DFT results

Crystal & System & Theory & Remark & σ_surf along the 5.21 Å cell vector (tension-positive convention) [N/m] & Surface stress component perpendicular to the 5.21 Å axis (positive in tension) [N/m] & abs. shear surface stress (along the 5.21 Å cell axis) [N/m] \\
\hline
vacuum-separated Hf0.5Zr0.5O2 (-101) slab containing 8 cation layers and constructed from the monoclinic structure (space group P21/c) & Hf and Zr in alternate planes, with 3 NH3 taken up on each face per 35 Å² cell & r²SCAN+rVV10 & not checked against measurements & 1.43 & 1.68 & 0.01 \\